Computed values

Compound, Symmetry, System, Functional, Remark, Result
monoclinic NbTi₃O₈, "Cm, no. 8", -, HSE12s, -, density of states within about 0.4 eV of the Fermi energy 0.278 states/eV per atom
cubic HfRuCoAl, "F-43m, no. 216", "zinc substitutional on aluminum, substitution level 1/8", MS-PBEl, -, density of states within about 0.4 eV of the Fermi energy 0.311 states/eV per atom
CuZnBi, F-43m, "Te substituting for Bi, 6.25% Te", r2SCAN meta-GGA, doubtful, density of states within about 0.4 eV of the Fermi energy 0.309 states/eV per atom
Nb3Ir, Pm-3n, "Zn substituting for Ir, 1 in 8", r2SCAN meta-GGA, -, density of states within about 0.4 eV of the Fermi energy 0.723 states/eV per atom
monoclinic Hf₄TaSe₁₀, "C2/m, no. 12", "neutral copper interstitial, supercell of 30 atoms", optB86b-vdW, "doubtful: the cells may differ in a second way, such as a distortion that only some of them made, so their differences needn't come from the stated change", density of states within about 0.4 eV of the Fermi energy 0.259 states/eV per atom
orthorhombic Pt₂Cu₅Zn, "Pbam, no. 55", "neutral zinc-on-copper antisite (site 3 of 3), supercell of 32 atoms", r2SCAN meta-GGA, -, density of states within about 0.4 eV of the Fermi energy 0.223 states/eV per atom
delta′-Ti₂N, -, -, DFT-LDA, -, density of states within about 0.4 eV of the Fermi energy 0.487 states/eV per atom
hexagonal Ta₃CrSe₈, "P-6m2, no. 187", -, rVV10, not the ground state, density of states within about 0.4 eV of the Fermi energy 0.666 states/eV per atom; degree of spin polarisation around E_F 12.71 %; largest on-site spin moment 2.286 μB
cubic Ni₃Bi₂Se₂, "I2₁3, no. 199", -, HSEsol, -, density of states within about 0.4 eV of the Fermi energy 0.228 states/eV per atom
hexagonal Sc₃Ru₃Ge₂Si, "P-62m, no. 189", "neutral hydrogen interstitial, supercell of 27 atoms", DFT-LDA, -, density of states within about 0.4 eV of the Fermi energy 0.355 states/eV per atom
tetragonal TiRu₂NiAlSi, "I4mm, no. 107", -, LAK, -, density of states within about 0.4 eV of the Fermi energy 0.339 states/eV per atom
L12 Pt₃Ag, -, -, rev-vdW-DF2, -, density of states within about 0.4 eV of the Fermi energy 0.853 states/eV per atom